According to DFT-LDA, ScCu (space group Pm-3m) (on the lattice of YCu) has a density of states N(E) averaged over approximately EF ± 0.2 eV of 0.798 states/eV per atom, a mean Fermi speed of 4.263 10⁵ m/s, a direction-averaged ωp of 4.659 eV and a bulk resistivity × MFP, directional mean of 10.79 10⁻¹⁶ Ω m².